gas-phase oxidative addition IrCp + NH3 → IrH(NH2)Cp / ωB97X-D3(BJ) / entropy of the singlet transition state relative to the separated reactants at 298 K and 1 bar -166.8 J/(mol K) / ΔZPE‡ (singlet, relative to separated reactants) 0.2 kJ mol⁻¹
HfO2 (amorphous, 6.7 surface F per nm²), Al atom (bonded to 2 C and Cl, and to O of the surface) of intact adsorbed AlMe2Cl, θ = 0.84 nm⁻² / r²SCAN ΔSCF on r²SCAN+rVV10 geometries (remark: its lab check passed, but had no case like this; one small patch, and a learned potential made the glass; the surface is metastable, as it has a lower form; its calibration, in a metal, may not carry over) / Al 2p3/2 core-level binding energy (CLBE, from the surface's pre-adsorption vacuum level, aligned to one measured peak) 78.84 eV
gaseous CHCl, name: chloromethylene / binary-encounter-Bethe (BEB) theory on G0W0 levels//ωB97X-D3(BJ) (remark: not checked against measurements; a ground state's spin is unsure) / electron-impact ionisation rate coefficient for Maxwellian electrons at kT = 2 eV 1.5e-16 m³/s / electron-impact ionisation rate coefficient for Maxwellian electrons at kT = 3 eV 1.2e-15 m³/s / electron-impact ionisation rate coefficient for Maxwellian electrons at kT = 5 eV 7.8e-15 m³/s / electron-impact ionisation rate coefficient for Maxwellian electrons at kT = 10 eV 4.1e-14 m³/s
orthorhombic silicon carbodiimide nitride in Aea2, ruthenium atom occupying a silicon lattice site (RuSi) / r²SCAN (remark: this charge state isn't settled) / distance between Ru and its nearest neighbor N in the +2 charge state 1.83 Å / off-center distance of the Ru dopant, charge state +2 0.15 Å / distance between Ru and its nearest neighbor N in the -2 charge state 2.04 Å / off-center distance of the Ru dopant, charge state -2 0.49 Å / distance between Ru and its nearest neighbor N in the -3 charge state 1.96 Å / off-center distance of the Ru dopant, charge state -3 0.81 Å
tetragonal titanium dioxide in P42/mnm, rutile structure, shear on the (001) plane in the [010] direction, remaining stresses relaxed to zero / r²SCAN (remark: past the first instability in r2SCAN) / volume strain εV under 24.5% applied shear strain -1.6 % / volume strain εV under 28% applied shear strain -2.3 % / volume strain εV under 31.5% applied shear strain -3.7 % / volume strain εV under 33.2% applied shear strain -5.1 %
bare W(100), one impact of a neutral 25 eV He atom, incident along the normal, on a line that passes 0.90 Å from W at the top and 1.31 Å from W 1.5 Å below the top, slab at 0 K, depths below the host's highest atom, negative above it / r²SCAN molecular dynamics (remark: one trajectory, not a mean) / ΔE_pot(t = 311.8 fs) 13.64 eV
hydroxylated alpha-Al2O3 (0001) surface with 15.3 bridging OH groups per square nanometre, reaction OH* + EtSH → SEt* + H2O (surface group's replacement), 1.37 nm² simulation cell / rev-vdW-DF2//r²SCAN+rVV10 (remark: not checked against measurements; a lower path may exist; the path ends above the lowest product, and the step's own rise may be far lower; the product isn't quite the equation's) / overall energy barrier including desorption (largest rise from any state to a later one) 2.70 eV
TaI4* + NH2* formation from Ta(NH2)I4* on the (10-11) plane of ε-TaN with a terminating N layer / rev-vdW-DF2 (remark: this method missed its lab check; the barrier may be far too high, as the path may not begin at the reactant's lowest pose; only an estimate, as no saddle converged) / barrier height from the adsorbed reactant to the transition state 1.02 eV
Au segregant at the N-terminated Cu(111)/WC-type TaN(0001) coincidence interface, one impurity atom per 0.66 nm², near-coincidence match of 4:3 surface cells, in-plane rotation 30°, misfit accommodated by straining TaN -0.6% and -0.6% / RPBE (remark: not checked against measurements; an idealized interface, with no sites tried inside the TaN) / min E_seg vs. substitutional solute in bulk Cu (E_seg < 0: segregation favored) -0.07 eV
CH3C(O)CHC(CH2)O* → CH3C(O)CHCCH2* + O* elementary reaction on Si-terminated IrSi ((011) facet, axes b < a < c) with an Si precoverage of 15.3 per nm², periodic surface cell of 1.57 square nanometres / RPBE//rev-vdW-DF2 (remark: the surface itself rearranges; the barrier may be too high, as the path starts above the reactants' lowest state; the layer is metastable) / transition-state energy relative to the separately adsorbed products 2.18 eV
glassy Ga2O3, O atom (neighbours Ga at 1.81 Å (which has 4 O), Ga at 1.85 Å (4 O), Ga at 2.01 Å (4 O); 2.46 Å from the defect) at an O vacancy with one H 2.1 Å away (charge -1; as H on metal; the missing O was bonded to 3 Ga; the metals nearest to the vacant site are Ga at 1.4 Å, Ga at 1.6 Å, Ga at 2.2 Å, Ga at 3.2 Å and Ga at 3.6 Å) / LAK on r²SCAN geometries (remark: such values missed their lab check; a learned potential made the glass; metals trap two of the electrons; the sign means little, as η is near 1) / ¹⁷O quadrupole coupling constant (C_Q) -4.74 MHz / asymmetry ηQ of the quadrupole coupling tensor 0.93
β-ZrF4(100) bearing one additional ZrF4 unit, reaction Zr(tfac)4* → Zr(tfac)4(g) (tfac = trifluoroacetylacetonate) at the added Zr atom (originally bonded to 6 F), in-plane supercell area: 1.54 nm2 / rev-vdW-DF2//r²SCAN+rVV10 (remark: not checked against measurements; a state may be metastable; crowded by its periodic images) / energy required for desorption of the etch product 1.38 eV
rutile germania in P42/mnm, iron atom occupying a germanium lattice site (FeGe), charge 0, spin 1, about D2h symmetry, nucleus: O with 3 Ge at 1.87 to 1.93 Å, 4.31 Å from the atom with the most spin, mean of 2 alike / HSE06 / principal component of A(¹⁷O) with the smallest absolute value -0.16 MHz / ¹⁷O HFC principal value Aii (second largest in magnitude) -0.19 MHz / ¹⁷O principal hyperfine coupling constant (largest in magnitude) 1.01 MHz / core correction A1c to the ¹⁷O Fermi-contact hyperfine coupling -0.36 MHz
bare tetragonal SrTiO3(001), TiO2-ended, ordered monolayer of the sulfonic acid C18H38O3S (R-SO3H → RSO3* + H*, R = octadecyl, H* on a surface anion), 2.2 molecules per nm², 2 per cell / BEEF-vdW on rev-vdW-DF2 geometries (remark: this kind of calculation missed its lab check; such changes were mostly too negative) / surface-dipole contribution to the work function change on coating (vacuum-level step, no band bending) -0.06 eV
aluminum nitride, selenium atom occupying a nitrogen lattice site (SeN), charge 0, spin 1/2, about Cs symmetry, nucleus: N with 4 Al at 1.88 to 1.89 Å, 1.89 Å from the atom with the most spin / HSE06 / site-projected net spin of p character (PAW sphere) 0.014 electrons
reaction Rh(cod)(Cp)* → Rh(cyclo[CH2CH2CHCHCH2CHCHCH])(Cp)* + H* on Rh(211) precovered with 11.2 H per nm², 1.78 nm² cell, cod: 1,5-cyclooctadiene / RPBE//rev-vdW-DF2 (remark: the barrier may be too high, as the path starts above the reactants' lowest state) / saddle-point energy with respect to the gaseous reactant 1.90 eV / change in transition-state energy from the clean surface, with both energies relative to the gas 1.19 eV